Simulation summary

* AuAlS$_2$ in R-3m, #166, under biaxial strain of -1% in the (0001) plane: HSE06 hybrid DFT theoretical E$_g$ (direct) 3.021 eV
* Au$_2$ZnSiTe$_4$ in I-4, #82: HSE06 hybrid DFT theoretical E$_g$ (direct) 0.636 eV